First-principles data

## ordered Sn0.5Ge0.5S0.5Se1.5 in P3m1, (0001)-plane biaxial strain: +2.4%, cell clamped out of plane
LDA results
remark: doubtful: the gap is so narrow that the bands may be crossed or inverted
theoretical lowest direct bandgap: 0.292 eV